{"compound": "amorphous HfO2 on amorphous In3GaZn2O8", "system": "O atom (bonded to 1 H at 0.99 Å, 1 Ga at 2.08 Å, 1 In at 2.27 Å and 1 Hf at 2.33 Å; bonded to the added H; 2.0 Å into the amorphous In3GaZn2O8 from the interface) at N on O's site with added H (charge +3; spin moment 1 μB; 1.8 Å into the amorphous In3GaZn2O8 from the interface) in a stack", "method": "PBEsol ΔSCF on HSE06 geometries", "remark": "atoms' shifts narrowly missed their lab check; one small model of the interface; the mean of any spin-split line; includes a wider rearrangement of the stack; atoms move off their sites; a lower structure may be missing", "O 1s chemical shift relative to the same atom in the absence of the defect [eV]": 2.03}
{"compound": "vacancy-containing SrTiO3 perovskite (1 Ti-site and 2 O-site vacancies in 8 formula units)", "system": "lowest-energy configuration found, zero stress, space group P1", "method": "HSE06 on r2SCAN+rVV10 geometries", "remark": "not checked against measurements", "theoretical energy band gap [eV]": 3.28}
{"compound": "gaseous BH(OEt)", "system": "name: ethoxohydridoboron", "method": "ωB97M-V//ωB97X-D3(BJ)", "B 2p AO contribution to the excess-electron MO (optimized anion) [%]": 53, "B 2s AO contribution to the excess-electron MO (optimized anion) [%]": 26, "H 1s AO contribution to the excess-electron MO (optimized anion) [%]": 5, "O 2p AO contribution to the excess-electron MO (optimized anion) [%]": 4, "added-electron orbital character not attributable to occupied free-atom shells (geometry-optimized anion) [%]": 10, "√⟨r²⟩ of the excess-electron orbital at the anion's equilibrium structure [angstrom]": 1.9}
{"compound": "bixbyite In2O3", "space_group": "Ia-3", "system": "Ir on In's site, on the 8a site with 6 O neighbours at a mean 2.18 Å, with the pure elements as reservoirs", "method": "hybrid DFT (HSE06)", "remark": "a lower state may be missing; a hybrid suits this metal reservoir poorly; not checked against measurements", "defect formation enthalpy with the Fermi energy at midgap [eV]": 1.78, "defect charge state q (EF at midgap) [e]": 1, "defect formation energy at the valence band maximum (q = +3) [eV]": -0.95, "defect formation energy at the valence band maximum (q = +2) [eV]": -0.65, "defect formation energy at the valence band maximum (q = +1) [eV]": 0.47, "defect formation energy at the valence band maximum (q = 0) [eV]": 2.61}